Calculated properties

* rhombohedral B7P2As3Sb2 [R3m], substitutional silicon impurity at the boron site (SiB) (next to 1 As and 3 P), 1 out of 28: r²SCAN a-axis length 3.456 angstrom, unit-cell parameter c 59.08 angstrom, doped-site bond distance d_avg, averaged over the 4 nearest neighbours 2.262 angstrom, ΔV_atom/V_atom 1.494 %